Task: estimate the DFT (r2SCAN) result for WZr2Si2 (P4/mbm).
Answer: calculated bandgap 0.00 eV

Q: What does r²SCAN+D3(BJ) give for GaAl (Amm2) (1 + 1 superlattice)?
A: The electronic DOS in a window of about ±0.4 eV centered on the Fermi energy is 0.367 states/eV per atom.

Task: estimate the HSE06+D3(BJ) result for a sheet of ZnSnO3 (two layers, parallel, O over Zn).
Answer: calculated bandgap 0.27 eV

Q: What does PBEsol+SOC give for Heusler MnCo2Si (Fm-3m)?
A: The electronic DOS in a window of about ±0.4 eV centered on the Fermi energy is 0.390 states/eV per atom, the largest on-site spin moment is 2.934 Bohr magnetons and the highest atom-resolved orbital moment m_L in absolute value is 0.027 Bohr magnetons.
In experiments on MnCo2Si (Fm-3m), the ordered moment is 3.6 μB (L21, for Mn).